We ran DFT (PBEsol) on a (110) slab of Fe₃Co₃Pt₂Ni₂ [P4mm] (5.9 Å film) and found that its net moment is 1.58 μB per atom.

We ran HSE06 hybrid DFT on a (112̄0) slab of cesium tribromide (CsBr₃) [R3̄m] (6.4 Å film) and found that its electron affinity is 4.08 eV.

When a (101) slab of Hf₄CuGa [P4/mcc] (6.1 Å film) is calculated with BEEF-vdW, the density of states within about 0.2 eV of the Fermi level is 1.161 states/eV per atom.

We ran mTASK on a (110) slab of cerium(IV) silicate (CeSiO₄) [I4₁/amd] (9.9 Å film) and found that its ionization potential is 7.47 eV.

When Ru2PtAg [R3m] is calculated with r2SCAN+SOC (remark: doubtful: it includes the strain energy of another functional's geometry), the energy of formation is 0.12 eV per atom.

We ran r2SCAN meta-GGA on a Sr-on-Ba substitution (Sr_Ba) in BaAg₂Sb₂ [Cmme] (1 in 6) and found that its lattice constant a is 6.792 Å, its lattice constant b is 6.797 Å, its lattice constant c is 11.76 Å, its mean distance from the doped site to its 16 nearest neighbours is 3.715 Å and its change in volume per atom is -0.670 %.

We ran r2SCAN+rVV10 on a two-dimensional (2D) nanosheet of cobalt(II) fluorosulfate (CoS₂O₆F₂) [P3̄] (1 layer) and found that its cleavage energy is 0.20 J/m².

We ran DFT (PBEsol) on a neutral W vacancy (next to 6 Ta and 2 W) in Ta2W3 [R-3m] (35-atom cell) and found that its density of states within about 0.4 eV of the Fermi level is 0.545 states/eV per atom.

When a neutral vacant Au site (Va_Au) in AuInSn [P6₃mc] (24-atom cell) is calculated with DFT (PBEsol), the density of states within about 0.4 eV of the Fermi level is 0.412 states/eV per atom.

When a two-dimensional (2D) nanosheet of YHSe₂ [P2₁/m] (1 layer) is calculated with HSE06+D3, the theoretical band gap is 2.69 eV.

When SrPt₂GaAl [I4̄m2] is calculated with WC, the density of states within about 0.2 eV of the Fermi level is 0.459 states/eV per atom.

We ran r2SCAN+SOC on a Nb-on-vanadium substitution (Nb_V) in A15 V₃Pd (1 in 24) (remark: doubtful: it includes the strain energy of another functional's geometry) and found that its substitution energy is 0.20 eV.